DFT results

Compound; Case; Method; Remark; Result
a regular Si-O bond near the interface of amorphous SiO2 on amorphous InGaZnO4; 0.4 Å into the amorphous InGaZnO4 from interface 1, total charge 0, reaction: among the atoms of Si-O + a free H atom, a step that breaks In-O, In-O and Zn-O and forms In-O, Zn-O, Zn-O and O-H; r2SCAN+rVV10 + transition-state theory with a kT/h prefactor; "one path at one site in one model; a more direct path may be much lower; not checked against measurements"; "order of magnitude, log10(k/s⁻¹), of the forward rate with zero-point vibrational energy correction at 125 °C 10.1; order of magnitude, log10(k/s⁻¹), of the forward rate with zero-point vibrational energy correction at 400 °C 11.5"
InGaZnO4:Nb (R3m, 11.1% substitution on the Zn site, [Nb] = 1.4×10²¹ cm⁻³); ordered uncharged dopants in a crystal with separate gallium and zinc layers, r2SCAN-optimized lattice of the undoped material, spin-orbit effects ignored; DFT (r2SCAN); not checked against measurements; εF − εc for the undoped host with a jellium background at matched electron concentration 1.344 eV
free-standing Hf0.5Zr0.5O2 slab (parent phase: antipolar orthorhombic Pbca, orientation: (010), cation layers: 6); -3% equibiaxial strain, adsorbate-free, plane-by-plane Hf/Zr alternation, hkl relative to a 10.0 × 5.2 × 5.1 Å cell; one-shot HSE06 on r2SCAN+rVV10 orbitals and geometries; "not checked against measurements; the k-mesh can miss a band edge"; χ (bulk CBM, two-surface average) 3.23 eV
reaction Al(CH3CH(CH2)CH3)(EtCp)* → Al(CH3CH(CH2)CH3)* + (EtCp)* on Al-terminated RuAl(100); -; harmonic transition-state theory on rev-vdW-DF2; this method missed its lab check on barriers; "base-10 logarithm of the forward reaction rate constant in s⁻¹ at 200 °C 3.7; base-10 logarithm of the forward reaction rate constant in s⁻¹ at 300 °C 5.4; base-10 logarithm of the forward reaction rate constant in s⁻¹ at 400 °C 6.6; log10 of the reverse rate coefficient in s⁻¹ per surface site at 300 °C, for unit coverages of the reacting species 7.0"